| formula | space group | system | functional | remark | result | experimental value |
|---|---|---|---|---|---|---|
| MoPBr | P6̄m2 | at 3 GPa | optB88-vdW | - | average volume per atom 18.3 A^3/atom | - |
| W2Ge3C5 | I-4m2 | - | DFT-PBEsol | - | average volume per atom 12.3 A^3/atom | - |
| K₂HgSnI₆ | P4/mmm | - | MACE-MPA-0 (machine-learned potential) | without LO-TO splitting | highest phonon wavenumber at q = 0 (without LO–TO splitting) 94 cm⁻¹ | - |
| BaSrTi2O6 | Cm | +3% shear strain between [100] and [010] | DFT-r2SCAN | - | E(ε) − E(0) 1.375 meV atom⁻¹; shear stress τ 1.455 GPa | - |
| Sr₂NiWO₆ (strontium nickel tungstate) | Fm3̄m | on the lattice of Ba2NiWO6 | DFT-PBEsol | doubtful | direction-averaged hole mass m_h (harmonic mean) 0.713 m0 | - |
| Ag3VO4 | C2/c | - | PBE0 | - | calculated band-gap energy 2.76 eV | - |
| hexagonal close-packed rhodium | - | - | DFT-PBE | - | DOS within ~0.2 eV of E_F 1.761 states/eV per atom | - |
| RhCu | Cm | - | PET-OMat-S (machine-learned potential) | - | ΔH_f 0.08 eV atom⁻¹ | - |
| LaSc₅GaN₇ | Cm | - | DFT-PBEsol | - | average volume per atom 12.1 A^3/atom | - |
| PbSnPCl | R3m | - | DFT-PBEsol | - | average volume per atom 26.1 A^3/atom | - |
| GeSiO₄ | Cc | -2.4% biaxial strain in the (001) plane | rigid-ion Morse (force field) | doubtful: it relaxed to a cell whose proportions differ from the given one's by over 8% | average volume per atom 16.2 A^3/atom | - |
| Zr₂HfC₃ | I4/mmm | - | DFT (LDA) | - | DOS within ~0.2 eV of E_F 0.145 states/eV per atom | - |
| 1T-palladium ditelluride | - | -1% biaxial strain in the (0001) plane | DFT-PBE | - | lowest ω_opt(Γ) (< 0 if imaginary) 79.36 cm⁻¹ | - |
| SrSnO₃ (strontium stannate) | Pm3̄m | at 20 GPa | DFT-PBEsol | - | a-axis lattice constant 3.930 angstrom; mass per unit volume 6.958 g/cm3; mean NN distance 2.128 angstrom; ⟨d⟩ from the Sn site to its 6 NNs 1.965 angstrom | SrSnO3 (perovskite, Pnma) at ambient pressure: density = 6.434 g/cm³ (from unit-cell volume) |
| xenotime YPO4 | I41/amd | +4.5% shear strain between [100] and [001] | DFT-PBEsol | - | lowest ω_opt(Γ) (< 0 if imaginary) 109.9 cm⁻¹ | - |
| Al₃P₂As | P3m1 | on the lattice of Ga3P2As | DFT-r2SCAN | without LO-TO splitting | highest phonon wavenumber at q = 0 (without LO–TO splitting) 449 cm⁻¹ | - |
| RhCu₂Al | P4/mmm | - | DFT-PBEsol | - | DOS within ~0.2 eV of E_F 0.243 states/eV per atom; average v_F 6.433 10⁵ m/s | - |
| Sn₂SeCTe₅ | P3m1 | - | rev-vdW-DF2 | - | mass per unit volume 6.415 g/cm3; mean NN distance 2.855 angstrom; a-axis lattice constant 4.116 angstrom; c lattice constant 17.05 angstrom | - |
| SiO2 | Ima2 | at 4 GPa | HSE06@PBE | - | calculated band-gap energy 7.60 eV | SiO2 (phase not stated) at ambient pressure: band gap = 9.0 eV (300 K) |
| Sb₂S₃ (antimony trisulfide) | - | 2D sheet | DFT-PBEsol | - | calculated smallest valence-to-conduction band gap at the same k-point 0.999 eV | - |
| SnZn2SeTe2 | Cm | - | HSE06@PBE | - | calculated smallest valence-to-conduction band gap at the same k-point 1.122 eV | - |
| NbCoCu | Imma | -2.4% uniaxial strain along [001] | DFT-PBEsol | - | DOS within ~0.2 eV of E_F 1.282 states/eV per atom; spin polarization around the Fermi energy 4.54 %; maximum local spin moment 0.219 Bohr magnetons; E(ε) − E(0) 4.312 meV atom⁻¹; σ_uniaxial (tensile > 0) -4.499 GPa | - |
| Sn₂ZrTiO₆ | Amm2 | -1.5% biaxial strain in the (001) plane | DFT-r2SCAN | - | calculated smallest valence-to-conduction band gap at the same k-point 2.193 eV | - |
| BaSrZrSnO6 | Pmmm | - | DFT-PBEsol | - | lowest ω_opt(Γ) (< 0 if imaginary) -87.71 cm⁻¹ | - |